Calculated properties

crystal, symmetry, case, functional, vacancy-induced Δμ_tot [μB]
Na2CdGeS4, No. 31, neutral S vacancy defect, HSE, 0.00
Cs2AuBr5, No. 107, neutral Br vacancy defect, r²SCAN+rVV10, 0.62
NaTlO2, No. 166, neutral O vacancy defect, r²SCAN+rVV10, 0.00
Cu2CdSiSeS3, No. 8, neutral Cu vacancy defect, r²SCAN, 0.00
Sr6CaSn(BO3)6, No. 148, neutral O vacancy defect, r²SCAN, 0.00
LaHf3N5, Cmcm, neutral N vacancy, r²SCAN, 0.99
Zr8O2N3, No. 12, neutral N vacancy defect, r²SCAN, 0.00
cubic double perovskite strontium aluminum tantalate, -, neutral O vacancy defect, r²SCAN, 0.00
AuO, No. 14, neutral O vacancy defect, r²SCAN, 0.00
Cu3PSe3S, No. 8, neutral Cu vacancy defect, r²SCAN, 0.00
BiSbS3, Pnma, neutral Sb vacancy, r²SCAN+rVV10, 1
α-FeB2O4, -, neutral O vacancy defect, r²SCAN, 0.00
ditungsten trinitride, No. 8, neutral N vacancy defect, r²SCAN, 1.01
Bi6TeO12, No. 148, neutral O vacancy defect, r²SCAN, 0.00
Cd2TeO5, No. 15, neutral O vacancy defect, r²SCAN, 0.00
Ta6C3N, No. 146, neutral N vacancy defect, r²SCAN, 0.00